Simulation summary

Task: estimate the r²SCAN+U result for tetragonal Zn4MoO5 (P4_2/mmc, No. 131) (temperature: 300).
Answer: r2SCAN+U BTE 4ph share of heat-carrying phonon scattering at T = 300 K 11.0 %, phonon mean free path at 50% cumulative lattice thermal conductivity at 300 K (BTE, r2SCAN+U) 62.0 nm and r2SCAN+U isotope effect P = κ_pure/κ_nat − 1 on the lattice thermal conductivity at 300 K 9.2 %

Task: estimate the r²SCAN+U result for rhombohedral FeAl3O6 (R3, No. 146) (temperature: 300, grain: 20).
Answer: r2SCAN+U BTE 4ph share of heat-carrying phonon scattering at T = 300 K 2.6 % and phonon mean free path at 50% cumulative lattice thermal conductivity at 300 K (BTE, r2SCAN+U) 68.6 nm

Q: What does r²SCAN+U give for monoclinic Ca2AgNi2V2O8(AsO4) (P2_1/c, No. 14) (temperature: 300)?
A: The r2SCAN+U BTE 4ph share of heat-carrying phonon scattering at T = 300 K is 19.0 % and the phonon mean free path at 50% cumulative lattice thermal conductivity at 300 K (BTE, r2SCAN+U) is 3.2 nm.

Q: What does r²SCAN+U give for rhombohedral InMoO3 (R-3, No. 148) (temperature: 300)?
A: The r2SCAN+U BTE 4ph share of heat-carrying phonon scattering at T = 300 K is 3.7 % and the phonon mean free path at 50% cumulative lattice thermal conductivity at 300 K (BTE, r2SCAN+U) is 120.4 nm.

Task: estimate the r²SCAN+U result for ilmenite-type NiMnO3 (temperature: 300).
Answer: r2SCAN+U BTE 4ph share of heat-carrying phonon scattering at T = 300 K 3.3 % and phonon mean free path at 50% cumulative lattice thermal conductivity at 300 K (BTE, r2SCAN+U) 96.8 nm

Q: What does r²SCAN+U give for orthorhombic Pb2NiWO6 (Pnma, No. 62) (temperature: 300)?
A: The r2SCAN+U BTE 4ph share of heat-carrying phonon scattering at T = 300 K is 15.6 % and the phonon mean free path at 50% cumulative lattice thermal conductivity at 300 K (BTE, r2SCAN+U) is 6.3 nm.

Task: estimate the r²SCAN+U result for monoclinic CuNiO2 (C2/m, No. 12) (temperature: 300).
Answer: r2SCAN+U BTE 4ph share of heat-carrying phonon scattering at T = 300 K 6.2 %, phonon mean free path at 50% cumulative lattice thermal conductivity at 300 K (BTE, r2SCAN+U) 74.7 nm and r2SCAN+U isotope effect P = κ_pure/κ_nat − 1 on the lattice thermal conductivity at 300 K 2.9 %

Task: estimate the r²SCAN+U result for rhombohedral Mo2O3 (R-3c, No. 167) (temperature: 300).
Answer: r2SCAN+U BTE 4ph share of heat-carrying phonon scattering at T = 300 K 2.3 % and phonon mean free path at 50% cumulative lattice thermal conductivity at 300 K (BTE, r2SCAN+U) 103.7 nm

Task: estimate the r²SCAN+U result for trigonal CrThAsO6 (P-31c, No. 163) (temperature: 300).
Answer: r2SCAN+U BTE 4ph share of heat-carrying phonon scattering at T = 300 K 3.1 % and phonon mean free path at 50% cumulative lattice thermal conductivity at 300 K (BTE, r2SCAN+U) 37.8 nm

Task: estimate the r²SCAN+U result for monoclinic Ag2Mg2Fe(AsO4)3 (C2/c, No. 15) (temperature: 300).
Answer: r2SCAN+U BTE 4ph share of heat-carrying phonon scattering at T = 300 K 12.2 % and phonon mean free path at 50% cumulative lattice thermal conductivity at 300 K (BTE, r2SCAN+U) 6.7 nm

Q: What does r²SCAN+U give for NaPb2Mg2V3O12 (I41/acd) (temperature: 300)?
A: The r2SCAN+U BTE 4ph share of heat-carrying phonon scattering at T = 300 K is 18.2 % and the phonon mean free path at 50% cumulative lattice thermal conductivity at 300 K (BTE, r2SCAN+U) is 2.6 nm.

Task: estimate the r²SCAN+U result for trirutile Ta2VO6 (temperature: 300, grain: 50).
Answer: r2SCAN+U BTE 4ph share of heat-carrying phonon scattering at T = 300 K 13.1 %, phonon mean free path at 50% cumulative lattice thermal conductivity at 300 K (BTE, r2SCAN+U) 36.1 nm and r2SCAN+U lattice thermal conductivity at 300 K for a grain size of 50 nm, normalized to the bulk value 55 %

Task: estimate the r²SCAN+U result for rhombohedral MgMnO3 (R-3, No. 148) (temperature: 300).
Answer: r2SCAN+U BTE 4ph share of heat-carrying phonon scattering at T = 300 K 4.0 % and phonon mean free path at 50% cumulative lattice thermal conductivity at 300 K (BTE, r2SCAN+U) 59.2 nm

Q: What does r²SCAN+U give for trigonal MnSnSiO6 (P312, No. 149) (temperature: 300)?
A: The r2SCAN+U BTE 4ph share of heat-carrying phonon scattering at T = 300 K is 2.3 % and the phonon mean free path at 50% cumulative lattice thermal conductivity at 300 K (BTE, r2SCAN+U) is 117.3 nm.

Q: What does r²SCAN+U give for orthorhombic Sm2VO5 (Pnma, No. 62) (temperature: 300)?
A: The r2SCAN+U BTE 4ph share of heat-carrying phonon scattering at T = 300 K is 3.9 % and the phonon mean free path at 50% cumulative lattice thermal conductivity at 300 K (BTE, r2SCAN+U) is 73.5 nm.

Task: estimate the r²SCAN+U result for CuPtO2 (Pmna) (temperature: 300).
Answer: r2SCAN+U BTE 4ph share of heat-carrying phonon scattering at T = 300 K 13.8 % and phonon mean free path at 50% cumulative lattice thermal conductivity at 300 K (BTE, r2SCAN+U) 204.9 nm

Task: estimate the r²SCAN+U result for hexagonal LiCuO2 (P6_3/m, No. 176) (temperature: 300).
Answer: r2SCAN+U BTE 4ph share of heat-carrying phonon scattering at T = 300 K 9.7 % and phonon mean free path at 50% cumulative lattice thermal conductivity at 300 K (BTE, r2SCAN+U) 52.1 nm

Task: estimate the r²SCAN+U result for orthorhombic SrCu10O6 (C222, No. 21).
Answer: r2SCAN+U BTE 4ph share of heat-carrying phonon scattering at T = 300 K 21.8 %

Task: estimate the r²SCAN+U result for paramelaconite (Cu4O3) (temperature: 300, grain: 50).
Answer: r2SCAN+U BTE 4ph share of heat-carrying phonon scattering at T = 300 K 17.5 %, phonon mean free path at 50% cumulative lattice thermal conductivity at 300 K (BTE, r2SCAN+U) 41.4 nm and r2SCAN+U lattice thermal conductivity at 300 K for a grain size of 50 nm, normalized to the bulk value 57 %

Task: estimate the r²SCAN+U result for monoclinic NiAu3O6 (C2/c, No. 15) (temperature: 300, grain: 50).
Answer: r2SCAN+U BTE 4ph share of heat-carrying phonon scattering at T = 300 K 3.8 %, phonon mean free path at 50% cumulative lattice thermal conductivity at 300 K (BTE, r2SCAN+U) 127.6 nm and r2SCAN+U lattice thermal conductivity at 300 K for a grain size of 50 nm, normalized to the bulk value 35 %

Task: estimate the r²SCAN+U result for MgNiO2 (R-3m) (temperature: 300, grain: 20).
Answer: r2SCAN+U BTE 4ph share of heat-carrying phonon scattering at T = 300 K 6.0 % and phonon mean free path at 50% cumulative lattice thermal conductivity at 300 K (BTE, r2SCAN+U) 46.9 nm

Task: estimate the r²SCAN+U result for monoclinic Ac3Co2NbO9 (P2_1/c, No. 14) (temperature: 300).
Answer: r2SCAN+U BTE 4ph share of heat-carrying phonon scattering at T = 300 K 7.6 % and phonon mean free path at 50% cumulative lattice thermal conductivity at 300 K (BTE, r2SCAN+U) 45.3 nm

Q: What does r²SCAN+U give for Mg3VO4 (Pm-3m) (temperature: 300)?
A: The r2SCAN+U BTE 4ph share of heat-carrying phonon scattering at T = 300 K is 7.8 % and the phonon mean free path at 50% cumulative lattice thermal conductivity at 300 K (BTE, r2SCAN+U) is 88.7 nm.

Q: What does r²SCAN+U+rVV10 give for orthorhombic NiGaAlO4 (Imma, No. 74)?
A: The r2SCAN+U BTE 4ph share of heat-carrying phonon scattering at T = 300 K is 2.4 % and the phonon mean free path at 50% cumulative lattice thermal conductivity at 300 K (BTE, r2SCAN+U) is 177.8 nm.